Calculated properties

According to GGA-PBE, In5CoCe (P4/mmm) has a Ce spin moment of 0.74 Bohr magnetons and a Co spin moment of 0.02 Bohr magnetons.

At the PBEsol with its own U and V level, filled skutterudite Ru4CeP12 (r2SCAN-optimized structure) shows a Ce spin moment of 0.00 Bohr magnetons.

According to r2SCAN0, Sn3Ce (Pm-3m) has a Ce spin moment of 1.01 Bohr magnetons.

In experiments on Cu2CeSi2 (I4/mmm), the ordered moment is 0.1 μB (ThCr2Si2 type, for Ce, A-type, slight Si excess, spin-density wave, approximate). At the revPBE level, Cu2CeSi2 (I4/mmm) shows a Ce spin moment of 0.43 Bohr magnetons.